At the r²SCAN on HSE06 geometries level, a chlorine substitutional in diamond (carbon) (charge +1, spin 1, about C2v symmetry, nucleus: C with 4 C at 1.52 to 1.54 Å, 3.65 Å from the atom with the most spin, mean of 4 alike) (remark: in a test radical the isotropic part was over 25% off the all-electron value) shows an isotropic ¹³C hyperfine coupling a of 8.21 MHz and an axial ¹³C hyperfine coupling b (A∥ = a + 2b) of 0.80 MHz. At the DD-PBE0 on HSE06 geometries level, a defect pair of an oxygen interstitial and a vacant silicon site in 4H-carborundum (P63mc) (4H polytype, charge -1, spin 1/2, on the hexagonal site of Si, about Cs symmetry, nucleus: C with 4 Si at 1.87 to 1.89 Å, 2.87 Å from the atom with the most spin, mean of 2 alike) shows an isotropic ¹³C hyperfine coupling a of 19.1 MHz, an axial ¹³C hyperfine coupling b (A∥ = a + 2b) of 3.31 MHz and a net spin on the atom (in its Voronoi cell) of 0.033 electrons. At the r²SCAN on HSE06 geometries level, C on O's site next to a vacancy of O in HfZrO4 (Pc) (polar orthorhombic phase, Hf and Zr in alternate (001) planes, charge +1, spin 1/2, on the O site with 2 Hf and 2 Zr at a mean 2.19 Å and the O site with 2 Hf and 2 Zr at a mean 2.19 Å, about C1 symmetry, nucleus: C with 2 Hf at 2.15 to 2.19 Å and 2 Zr at 2.32 to 2.45 Å, part of the defect and with the most spin) (remark: this charge is never the stable one; in a test radical the isotropic part was over 25% off the all-electron value) shows an isotropic ¹³C hyperfine coupling a of 92.0 MHz and an axial ¹³C hyperfine coupling b (A∥ = a + 2b) of 58.6 MHz. At the r²SCAN on HSE06 geometries level, Ga on Si's site next to interstitial C in diamond cubic Si (Fd-3m) (charge 0, spin 1/2, about C2v symmetry, nucleus: C with 2 Si at 1.82 Å and 1 Ga at 1.92 Å, part of the defect and with the most spin) (remark: in a test radical the isotropic part was over 25% off the all-electron value) shows an isotropic ¹³C hyperfine coupling a of 116 MHz and an axial ¹³C hyperfine coupling b (A∥ = a + 2b) of 54.1 MHz. At the PBEsol on HSE06 geometries level, a substitutional carbon impurity at the boron site in h-boron nitride (P63/mmc) (at the measured lattice, charge 0, spin 1/2, about C3v symmetry, nucleus: C with 3 N at 1.41 Å, part of the defect and with the most spin) shows an isotropic ¹³C hyperfine coupling a of 71.7 MHz, an axial ¹³C hyperfine coupling b (A∥ = a + 2b) of 57.3 MHz and a net spin on the atom (in its Voronoi cell) of 0.468 electrons. At the hybrid DFT (HSE06) level, C on O's site in MgO (Fm-3m) (charge +2, spin 1, about C2v symmetry, nucleus: C with 1 O at 1.39 Å and 4 Mg at 2.10 to 2.30 Å, part of the defect and with the most spin) (remark: this charge is never the stable one) shows an isotropic ¹³C hyperfine coupling a of 50.2 MHz, an axial ¹³C hyperfine coupling b (A∥ = a + 2b) of -36.3 MHz, a net spin on the atom (in its Voronoi cell) of 1.326 electrons, a net s spin on the atom (in its PAW sphere) of 0.039 electrons and a net p spin on the atom (in its PAW sphere) of 0.723 electrons. According to PBEsol on HSE06 geometries, C on Si's site in beta-Si3N4 (P63/m) (charge -3, spin 1/2, about C1 symmetry, nucleus: C with 2 N at 1.45 Å and 1 Si at 1.94 Å, part of the defect and with the most spin) (remark: this charge is never the stable one) has an isotropic ¹³C hyperfine coupling a of 159 MHz, an axial ¹³C hyperfine coupling b (A∥ = a + 2b) of 66.6 MHz and a net spin on the atom (in its Voronoi cell) of 0.615 electrons. At the hybrid DFT (HSE06) level, a defect pair of a substitutional carbon impurity at the oxygen site and a substitutional carbon impurity at the oxygen site in monoclinic hafnium(IV) oxide (charge -1, spin 1/2, on the O site with 4 Hf at a mean 2.20 Å and the O site with 3 Hf at a mean 2.08 Å, about C1 symmetry, nucleus: C with 1 C at 1.47 Å and 3 Hf at 2.14 to 2.23 Å, part of the defect and with the most spin) shows an isotropic ¹³C hyperfine coupling a of 25.1 MHz, an axial ¹³C hyperfine coupling b (A∥ = a + 2b) of 33.2 MHz, a net spin on the atom (in its Voronoi cell) of 0.408 electrons, a net s spin on the atom (in its PAW sphere) of 0.010 electrons and a net p spin on the atom (in its PAW sphere) of 0.179 electrons. At the DD-PBE0 on HSE06 geometries level, a substitutional carbon impurity at the oxygen site in monoclinic zirconium(IV) oxide (charge +1, spin 1/2, on the O site with 3 Zr at a mean 2.09 Å, about C1 symmetry, nucleus: C with 1 O at 1.38 Å and 3 Zr at 2.28 to 2.50 Å, part of the defect and with the most spin) (remark: this charge is never the stable one) shows an isotropic ¹³C hyperfine coupling a of 53.9 MHz, an axial ¹³C hyperfine coupling b (A∥ = a + 2b) of 57.4 MHz and a net spin on the atom (in its Voronoi cell) of 0.616 electrons. According to hybrid DFT (HSE06), a substitutional carbon impurity at the aluminum site in α-aluminum(III) oxide (R-3c) (charge 0, spin 1/2, about C3 symmetry, nucleus: C with 3 O at 1.40 Å, part of the defect and with the most spin) has an isotropic ¹³C hyperfine coupling a of 546 MHz, an axial ¹³C hyperfine coupling b (A∥ = a + 2b) of 82.0 MHz, a net spin on the atom (in its Voronoi cell) of 0.714 electrons, a net s spin on the atom (in its PAW sphere) of 0.084 electrons and a net p spin on the atom (in its PAW sphere) of 0.412 electrons. According to PBEsol on HSE06 geometries, a defect pair of a hydrogen interstitial and a substitutional carbon impurity at the oxygen site in monoclinic gallium sesquioxide (charge 0, spin 1/2, on the O site with 3 Ga at a mean 1.91 Å, about Cs symmetry, nucleus: C with 1 H at 1.08 Å and 3 Ga at 1.91 to 2.09 Å, part of the defect and with the most spin) (remark: this charge is never the stable one) has an isotropic ¹³C hyperfine coupling a of 42.8 MHz, an axial ¹³C hyperfine coupling b (A∥ = a + 2b) of 54.0 MHz and a net spin on the atom (in its Voronoi cell) of 0.553 electrons. According to PBEsol on HSE06 geometries, a carbon interstitial in zinc-blende Si0.5Ge0.5 (an ordered alloy, charge +1, spin 1/2, about C2v symmetry, nucleus: C with 2 Si at 1.84 Å and 1 Ge at 1.88 Å, part of the defect and with the most spin) (remark: sensitive to the k-mesh; rough, as it's sensitive to the k-mesh) has an isotropic ¹³C hyperfine coupling a of 17.1 MHz and an axial ¹³C hyperfine coupling b (A∥ = a + 2b) of 17.3 MHz.